| formula | space group | system | theory | remark | result |
|---|---|---|---|---|---|
| Fe | Im-3m | Cl trapped at a vacancy, ferromagnetic phase exposed to Cl2 at 1 bar, equilibrated vacancy population, in the absence of compound formation | PBEsol on rescaled RPBE geometries | not checked against measurements | log10 of the solubility in Cl atoms per host atom (100 °C) -34.3; log10 of the solubility in Cl atoms per host atom (400 °C) -20.1; log10 of the solubility in Cl atoms per host atom (800 °C) -13.5 |
| Au | Fm-3m | diffusion of Au-site Nb via Au vacancies, path: the lowest for long-range travel | r²SCAN | the same calculation in PBEsol missed its lab check | lowest principal value of the saddle's elastic dipole less the ground state's orientation average (positive if it expands the crystal) 1.0 eV; middle principal value of the saddle's elastic dipole less the ground state's orientation average (positive if it expands the crystal) 1.6 eV; highest principal value of the saddle's elastic dipole less the ground state's orientation average (positive if it expands the crystal) 8.0 eV |
| gaseous NiF(iPr-amd) | - | name: (N,N'-diisopropylacetamidinato)fluoronickel | G0W0@ωB97X-D3(BJ)//ωB97X-D3(BJ) | not checked against measurements | binding energy of occupied level 31 (counted from the highest, with levels of like energy grouped) 14.9 eV; binding energy of occupied level 32 (counted from the highest, with levels of like energy grouped) 15.1 eV; binding energy of occupied level 33 (counted from the highest, with levels of like energy grouped) 15.2 eV; binding energy of occupied level 34 (counted from the highest, with levels of like energy grouped) 15.4 eV; binding energy of occupied level 35 (counted from the highest, with levels of like energy grouped) 15.6 eV; binding energy of occupied level 36 (counted from the highest, with levels of like energy grouped) 15.7 eV |
| CH3 on Si-terminated C54 TiSi2(111) with preadsorbed N(CH3)2 (3.7 nm⁻²) | - | lateral cell area: 1.36 nm² | rev-vdW-DF2 | this method missed its lab check on clean surfaces | adsorption energy (negative if bound) -1.95 eV; change in adsorption energy from the clean surface (positive if weaker) 0.23 eV |
| ordered Ga0.25Al0.75P | P-43m | substitutional Sb impurity at the Al site (SbAl), ordered phase of the alloy | DD-RSH-CAM | a charge may not be stable | transition level above valence band (0/-1) 2.46 eV; transition level below conduction band (0/-1) 0.01 eV |
| H at an interstitial site in low-density amorphous InGaZnO4, ρ = 5.53 g cm⁻³ | - | structure 8, 168 atoms per cell | DD-PBE0 + transition-state theory with r2SCAN prefactors | a learned potential made the glass; the activation energy is too high, to judge by measurements | log10 of the diffusivity's Arrhenius prefactor in cm²/s (charge +1, 100 to 400 °C) -1.2 |
| TaBr5 adsorbate on Al-terminated Al3Ta(110) bearing 17.2 H atoms nm⁻² | - | lateral cell area: 1.4 nm² | optB88-vdW//rev-vdW-DF2 | the same calculation in rev-vdW-DF2 missed its lab check on clean surfaces; the surface itself rearranges; the layer rearranges into a higher form than its reference, and a lower one may exist; it may split as it lands; the search may have missed a lower arrangement of the layer; may include a further rebuilding of the surface | adsorption energy (negative if bound) -1.51 eV; change in adsorption energy from the clean surface (positive if weaker) 0.86 eV |
| hydroxylated wurtzite ZnO(0001) surface with 5.6 OH per nm² in bridge sites | - | surface O atom (bonded to 3 Zn, and to Zn of the adsorbate; level with the adsorbate-free surface's top heavy atom) beside the adsorbed product of the step O-H* + ZnMe2 → O-ZnMe* + CH4, areal coverage of 0.92 per square nanometer | r2SCAN on r2SCAN+rVV10 geometries | the slab has an unscreened polarization field; the product may have lower forms | Bader charge of O (ground state) -1.25 e; Bader charge of O (with the core hole, counting its charge) -0.80 e |
| amorphous SiO2 with 4.1 × 10¹⁴ OH groups/cm² | - | reaction O-H* + O-Ga(OH)2* → (O)2Ga(OH)* + H2O (condensation; following O-H* + GaMe3 → O-GaMe2* + CH4 and then O-GaMe2* + H2O → O-GaMe(OH)* + CH4 and then O-GaMe(OH)* + H2O → O-Ga(OH)2* + CH4; the grafted Ga is bonded to one O and one OH of the surface), lateral cell size 1.45 nm² | HSE06-D3(BJ)//r2SCAN+rVV10 with a CCSD(T) cluster correction | not checked against measurements; one patch of a glass that a learned potential made | reaction energy (to the separated products) 0.69 eV; reaction energy (to the adsorbed products, before desorption) -0.36 eV; desorption energy of the gaseous product 1.05 eV |
| 4H-SiC | - | substitutional Ga impurity at the Si site next to a substitutional B impurity at the C site (GaSi–BC), 4H polytype, charge -1, spin 1/2, on the hexagonal site of Si and the quasi-cubic site of C, about Cs symmetry, nucleus: B with 3 Si at 1.91 Å and 1 Ga at 2.12 Å, part of the defect and with the most spin | PBEsol on HSE06 geometries | - | isotropic ¹¹B hyperfine coupling a 16.8 MHz; axial ¹¹B hyperfine coupling b (A∥ = a + 2b) 23.2 MHz; quadrupole coupling eQVzz/h of ¹¹B 2.23 MHz; net spin on the atom (in its Voronoi cell) 0.360 electrons |
| dissociation of adsorbed W(CH3)6 into adsorbed W(CH3)5 and CH3 on the Si-terminated (112) surface of tetragonal WSi2 carrying 14.5 Si adatoms per nm² | - | lateral cell area: 1.24 nm² | optB88-vdW//rev-vdW-DF2 | the same calculation in rev-vdW-DF2 missed its lab check on clean surfaces' barriers; the search may have missed a lower arrangement of the layer; it binds differently on the clean surface | energy of the transition state less that on the clean surface, both relative to the gas 0.48 eV |
| the reaction Al(CH3CH(CH2)CH3)2(Cp)* → Al(CH3CH(CH2)CH3)(Cp)* + CH3CH(CH2)CH3* on Al/Cu-terminated η2-CuAl(001) (axes b < c < a) | - | - | rev-vdW-DF2 | this method missed its lab check | energy of the transition state relative to the gas-phase reactant -1.60 eV |
| HfZrO4 | Pc | La on Hf's site next to Sc on Hf's site, polar orthorhombic phase, Hf and Zr in alternate (001) planes, charge -1, spin 1/2, about C1 symmetry, nucleus: Sc with 7 O at 2.06 to 2.31 Å, part of the defect, 2.1 Å from the atom with the most spin | r2SCAN on HSE06 geometries | transition-metal guests' couplings missed their lab check; this charge is never the stable one | isotropic ⁴⁵Sc hyperfine coupling a -17.2 MHz; axial ⁴⁵Sc hyperfine coupling b (A∥ = a + 2b) 1.01 MHz |
| gaseous TiH3(SH) | - | name: trihydrido(sulfanyl)titanium | binary-encounter-Bethe (BEB) theory on G0W0 levels//ωB97X-D3(BJ) | not checked against measurements | total electron-impact ionization cross section at 100 eV 8.99 Å²; total electron-impact ionization cross section at 200 eV 6.93 Å²; total electron-impact ionization cross section at 500 eV 3.99 Å²; total electron-impact ionization cross section at 1000 eV 2.40 Å² |
| an isolated pair of neutral Os and Ir atoms | - | lowest electronic state found, spin-unrestricted | scalar-relativistic CCSD(T) | unlike r2SCAN's | net number of unpaired spins (1.2 Å apart) 1; net number of unpaired spins (1.8 Å apart) 1 |
| a-InGaO (In:Ga = 1:5) | - | Ga atom (bonded to 4 O; 3.25 Å from the defect) at an O vacancy holding two H (charge 0; as two H on metals; the missing O was bonded to 3 Ga; nearest metals Ga at 1.9 Å, Ga at 1.9 Å, Ga at 2.1 Å, Ga at 3.1 Å and Ga at 3.6 Å) | LAK on r2SCAN geometries | such values missed their lab check; a learned potential made the glass | quadrupole coupling C_Q of ⁷¹Ga -16.8 MHz |
| N-site-doped GaN (P63mc, [Sn]/([Sn]+[N]) = 2.78%, N_Sn = 1.2×10²¹ cm⁻³) | - | periodic neutral impurities, r2SCAN lattice of the undoped host, spin-orbit coupling neglected | HSE06 on r2SCAN geometries | not checked against measurements | magnetic moment per dopant 1 μB; magnetic moment on Sn 0.32 μB; magnetic moment on Sn's neighbors 0.17 μB |
| bare Pd(111) | - | reaction TiCl4 → TiCl3* + Cl* (dissociative adsorption), 1.05 nm² cell | transition-state theory on r2SCAN+rVV10 | this method missed its lab check on barriers; r2SCAN+rVV10's magnetism here may be an artefact | log10 of the rate constant of crossing the barrier in s⁻¹ (from the adsorbed state, 100 °C) 11.3; log10 of the rate constant of crossing the barrier in s⁻¹ (from the adsorbed state, 200 °C) 11.6; log10 of the rate constant of crossing the barrier in s⁻¹ (from the adsorbed state, 300 °C) 11.9; log10 of the rate constant of crossing the barrier in s⁻¹ (from the adsorbed state, 400 °C) 12.0 |
| near-interface C dangling bond with three Si back-bonds at Al2O3/4H-SiC(0001) | - | 0.9 Å into the 4H-SiC from interface 2, the C face, (000-1), of 4H-SiC against Al2O3, total charge +1, reaction: among the atoms of C-H + H on an anion, a step that breaks C-H, C-Al, O-Al and O-H and forms C-H, C-H, O-Al, Al-O, O-Al, Al-H and Al-O | HSE | one path at one site in one model; not checked against measurements | energy of the initial state relative to the neutral dangling bond alone, H2 in the gas and a hole at the valence edge of 4H-SiC -3.60 eV; energy of the final state relative to the neutral dangling bond alone, H2 in the gas and a hole at the valence edge of 4H-SiC -2.66 eV |
| clean Cu2O(111) surface | - | C atom (in C4H10Ga; bonded to 2 H, C and Ga; one of 2 alike) of reacted GaEt3 (split into C4H10Ga (on O) and C2H5CuO (with CuO from the slab, with no bond to the surface)), areal coverage of 0.81 per square nanometer | HSE06 ΔSCF on r2SCAN+rVV10 geometries | its lab check passed, but had no case like this; another termination may be more stable; the surface is metastable, as it has a lower form; includes a rearrangement of the slab; other products may be lower | core-level C 1s binding energy (from the vacuum level of the adsorbate-free surface, calibrated to one measured line) 288.84 eV |
| SiO2 on Si0.75Ge0.25(110) strained to Si | - | Si dangling bond (backed by three Si, a centre of the Pb family) near the interface, 0.9 Å into the Si0.75Ge0.25 from interface 1, total charge 0, reaction: Si-H + H2O → Si-OH + H2 | HISS | one path at one site in one model; not checked against measurements | energy of the initial state relative to the neutral passivated site alone and H2O in the gas 0.01 eV; energy of the transition state relative to the neutral passivated site alone and H2O in the gas 1.70 eV; energy of the final state relative to the neutral passivated site alone and H2O in the gas -0.33 eV |
| the reaction SiCl4* → SiCl3* + Cl* on Ni/Si-terminated NiSi(111) precovered with 1.9 (Cp) per nm² | - | 1.54 nm² cell | harmonic transition-state theory on RPBE//rev-vdW-DF2 | the saddle is mainly another motion than the bond's breaking; may be too fast, as any rise to the separated fragments isn't counted; the reactant is unbound in this method, so this means little | log10 of the forward rate constant in s⁻¹ (200 °C) 3.5; log10 of the forward rate constant in s⁻¹ (300 °C) 5.1; log10 of the forward rate constant in s⁻¹ (400 °C) 6.2 |
| TiN(111):O (full layer at next-N sites) with H on 1 in 3 O | - | band of the O-H stretch of hydrogen-bonded OH bonded to three Ti (the lower in wavenumber of 2 such; one mode per cell) at the reacting site after the step O-H* + MoO2Cl2 → O-MoO2Cl* + HCl, A_cell = 0.9 nm² | GGA-PBEsol | such values missed their lab check in r2SCAN+rVV10; an idealized termination; the product may have lower forms | harmonic wavenumber 3142 cm-1 |
| zircon-type HfSiO4 | - | vacancy on the Si sublattice (VSi), charge +2, spin 2, about Cs symmetry, nucleus: Hf with 8 O at 2.06 to 2.30 Å, 4.68 Å from the atom with the most spin | r2SCAN on HSE06 geometries | a lower, rearranged state exists; the state is in doubt | net spin on the atom (in its Voronoi cell) -0.018 electrons |